At the r²SCAN+rVV10 level, monoclinic InAs<sub>2</sub>Se<sub>6</sub> (C2/c, no. 15) shows an In 5s orbital occupancy per atom of 1.0, a barycentre of the filled part of the In 5s band referenced to the Fermi energy of -6.24 eV, an In 5p orbital occupancy per atom of 1.6, an As 4s orbital occupancy per atom of 1.8, a barycentre of the filled part of the As 4s band referenced to the Fermi energy of -10.69 eV and an As 4p orbital occupancy per atom of 2.8. At the r2SCAN level, triclinic HgCa<sub>2</sub>Te<sub>4</sub>O<sub>10</sub>Cl<sub>2</sub> (P-1, no. 2) shows a Hg 5d orbital occupancy per atom of 9.9, an occupied Hg 5d band center relative to the valence band maximum of -4.77 eV, a Te 5s orbital occupancy per atom of 1.4, an occupied Te 5s band center relative to the valence band maximum of -8.16 eV, a Te 5p orbital occupancy per atom of 1.9 and an occupied Te 5p band center relative to the valence band maximum of -4.09 eV. At the r²SCAN+rVV10 level, Ba3Si (Pnma) shows a Ba 5p orbital occupancy per atom of 6.0, a barycentre of the filled part of the Ba 5p band referenced to the Fermi energy of -14.47 eV, a Si 3p orbital occupancy per atom of 4.3 and a barycentre of the filled part of the Si 3p band referenced to the Fermi energy of -1.38 eV. According to r2SCAN, trigonal Ga<sub>2</sub>Cu<sub>2</sub>YLa (P-3m1, no. 164) has a Cu 3d orbital occupancy per atom of 9.7, a barycentre of the filled part of the Cu 3d band referenced to the Fermi energy of -3.02 eV, a Ga 4s orbital occupancy per atom of 1.2, a barycentre of the filled part of the Ga 4s band referenced to the Fermi energy of -6.20 eV, a Ga 4p orbital occupancy per atom of 2.6 and a barycentre of the filled part of the Ga 4p band referenced to the Fermi energy of -1.72 eV. According to r2SCAN, orthorhombic InNi<sub>3</sub>Y<sub>3</sub> (Cmcm, no. 63) has an Y 4d orbital occupancy per atom of 2.1, a barycentre of the filled part of the Y 4d band referenced to the Fermi energy of -2.03 eV, a Ni 3d orbital occupancy per atom of 8.9, a barycentre of the filled part of the Ni 3d band referenced to the Fermi energy of -1.90 eV, an In 5s orbital occupancy per atom of 1.2 and a barycentre of the filled part of the In 5s band referenced to the Fermi energy of -6.26 eV. According to r2SCAN, monoclinic Sn<sub>2</sub>CoY<sub>8</sub> (C2/m, no. 12) has a Sn 5p orbital occupancy per atom of 3.2 and a barycentre of the filled part of the Sn 5p band referenced to the Fermi energy of -2.18 eV. According to r2SCAN, tetragonal Ga<sub>2</sub>InZn<sub>6</sub> (P4/mmm, no. 123) has a Zn 3d orbital occupancy per atom of 10, a barycentre of the filled part of the Zn 3d band referenced to the Fermi energy of -7.85 eV, an In 5s orbital occupancy per atom of 1.3, a barycentre of the filled part of the In 5s band referenced to the Fermi energy of -4.20 eV, an In 5p orbital occupancy per atom of 1.6 and a barycentre of the filled part of the In 5p band referenced to the Fermi energy of -4.62 eV. At the r2SCAN level, cubic Ag<sub>2</sub>ScY (Fm-3m, no. 225) shows an Y 4d orbital occupancy per atom of 2.3, a barycentre of the filled part of the Y 4d band referenced to the Fermi energy of -2.02 eV, a Sc 3d orbital occupancy per atom of 1.7, a barycentre of the filled part of the Sc 3d band referenced to the Fermi energy of -1.58 eV, an Ag 4d orbital occupancy per atom of 9.7 and a barycentre of the filled part of the Ag 4d band referenced to the Fermi energy of -5.28 eV. According to r2SCAN, tetragonal Al<sub>8</sub>Fe<sub>4</sub>Th (I4/mmm, no. 139) has a Th 6d orbital occupancy per atom of 3.2, a barycentre of the filled part of the Th 6d band referenced to the Fermi energy of -2.83 eV, a Th 5f orbital occupancy per atom of 0.6, a barycentre of the filled part of the Th 5f band referenced to the Fermi energy of -1.47 eV, a Fe 3d orbital occupancy per atom of 6.9 and a barycentre of the filled part of the Fe 3d band referenced to the Fermi energy of -2.18 eV. According to r2SCAN, tetragonal TaHfC<sub>2</sub> (P4/mmm, no. 123) has a Hf 5d orbital occupancy per atom of 2.9, a Ta 5d orbital occupancy per atom of 3.6, a C 2p orbital occupancy per atom of 3.4 and a barycentre of the filled part of the C 2p band referenced to the Fermi energy of -4.20 eV. At the r2SCAN level, NaLa(SO4)2·H2O (P3121) shows a S 3p orbital occupancy per atom of 1.2, an occupied S 3p band center relative to the valence band maximum of -5.83 eV, an O 2p orbital occupancy per atom of 4.9 and an occupied O 2p band center relative to the valence band maximum of -2.60 eV. At the r2SCAN level, BaNiSn2 (R-3m) shows a Ba 5p orbital occupancy per atom of 6.0, a barycentre of the filled part of the Ba 5p band referenced to the Fermi energy of -13.97 eV, a Ni 3d orbital occupancy per atom of 9.0, a barycentre of the filled part of the Ni 3d band referenced to the Fermi energy of -1.51 eV, a Sn 5s orbital occupancy per atom of 1.6 and a barycentre of the filled part of the Sn 5s band referenced to the Fermi energy of -7.27 eV. At the r²SCAN+rVV10 level, C17H13BrO2Se (P-1) shows a C 2p orbital occupancy per atom of 2.8, an occupied C 2p band center relative to the valence band maximum of -4.89 eV, a H 1s orbital occupancy per atom of 0.7, an occupied H 1s band center relative to the valence band maximum of -5.78 eV, an O 2p orbital occupancy per atom of 4.5 and an occupied O 2p band center relative to the valence band maximum of -3.03 eV. According to r²SCAN+U, monoclinic VAlGa<sub>2</sub>O<sub>6</sub> (C2/c, no. 15) has a V 3d orbital occupancy per atom of 3.1, an occupied V 3d band center relative to the valence band maximum of -2.08 eV, an O 2p orbital occupancy per atom of 5.0 and an occupied O 2p band center relative to the valence band maximum of -4.27 eV. At the r2SCAN level, monoclinic SnBiO<sub>2</sub>F (P2<sub>1</sub>/m, no. 11) shows a Bi 6s orbital occupancy per atom of 1.8, an occupied Bi 6s band center relative to the valence band maximum of -9.52 eV, a Bi 6p orbital occupancy per atom of 1.3, an occupied Bi 6p band center relative to the valence band maximum of -4.89 eV, a Sn 5s orbital occupancy per atom of 1.5 and an occupied Sn 5s band center relative to the valence band maximum of -4.54 eV. At the r²SCAN+rVV10 level, monoclinic AgBa<sub>3</sub>O (C2/m, no. 12) shows a Ba 5p orbital occupancy per atom of 5.9, a barycentre of the filled part of the Ba 5p band referenced to the Fermi energy of -14.28 eV, an Ag 4d orbital occupancy per atom of 9.9, a barycentre of the filled part of the Ag 4d band referenced to the Fermi energy of -4.77 eV, an O 2p orbital occupancy per atom of 5.3 and a barycentre of the filled part of the O 2p band referenced to the Fermi energy of -3.97 eV.